DFT results

formula & space group & functional & result \\
\hline
Pd$_5$Ca & P4/mmm, no. 123 & r2SCAN & density 9.71 g/cm³; energy above competing phases 45 meV/atom; cohesive energy 4.10 eV/atom; states at Fermi level 1.00 per eV per atom \\
AcYS$_3$ & Pnma, no. 62 & r²SCAN+rVV10 & density 5.22 g/cm³; energy above competing phases -3 meV/atom; cohesive energy 6.00 eV/atom \\
ScBi$_2$O$_4$Br & P4/mmm, no. 123 & r2SCAN & density 7.64 g/cm³; energy above competing phases 32 meV/atom; cohesive energy 4.71 eV/atom \\
BaCd2P2 & P-3m1 & r²SCAN+rVV10 & density 5.56 g/cm³; energy above competing phases -85 meV/atom; cohesive energy 3.15 eV/atom \\
NiGeSb & Pca2$_1$, no. 29 & r2SCAN & density 7.76 g/cm³; energy above competing phases 165 meV/atom; cohesive energy 3.71 eV/atom; states at Fermi level 0.36 per eV per atom \\
SrBaNa$_4$O$_4$ & P-3m1, no. 164 & r2SCAN & density 3.98 g/cm³; energy above competing phases 15 meV/atom; cohesive energy 3.90 eV/atom \\
Ba3ZrO5 & I4/mcm & r2SCAN & density 5.75 g/cm³; cohesive energy 5.99 eV/atom \\
BaLiAs & P-6m2, no. 187 & r²SCAN+rVV10 & density 4.53 g/cm³; energy above competing phases 44 meV/atom; cohesive energy 3.45 eV/atom \\